Calculated properties

NbCrAlC (P-6m2) was studied in PET-OMat-S (machine-learned potential), where its G_Hill equals 102.5 GPa, its VRH-averaged elastic modulus E equals 252.1 GPa, its single-crystal elastic constant C11 equals 283.1 GPa, its single-crystal elastic constant C12 equals 86.78 GPa, its single-crystal elastic constant C13 equals 99.47 GPa and its single-crystal elastic constant C33 equals 261.2 GPa.
Ca3Ag3As2P (P-62m) was studied in RPBE (remark: doubtful), where its G_Hill equals 35.75 GPa, its VRH-averaged elastic modulus E equals 88.56 GPa, its single-crystal elastic constant C11 equals 102.8 GPa, its single-crystal elastic constant C12 equals 33.88 GPa, its single-crystal elastic constant C13 equals 32.38 GPa and its single-crystal elastic constant C33 equals 105.5 GPa.
Within MACE-MPA-0 (machine-learned potential), Li4TaBiNb2O12 (R3) is found to have a G_Hill of 63.06 GPa, a VRH-averaged elastic modulus E of 156.2 GPa, a single-crystal elastic constant C11 of 178.6 GPa, a single-crystal elastic constant C12 of 52.93 GPa, a single-crystal elastic constant C13 of 58.58 GPa and a single-crystal elastic constant C33 of 198.7 GPa.
Within Stillinger-Weber (force field), Cd3Zn3Se3Te2S (Cm) is found to have a G_Hill of 30.32 GPa, a VRH-averaged elastic modulus E of 78.20 GPa, a max. Γ phonon freq. (computed cell) of 407.1 cm^-1 and an excess enthalpy over a mechanical mixture of R3m CdZnSeTe and R3m CdZnSeS of -2.573 meV atom⁻¹.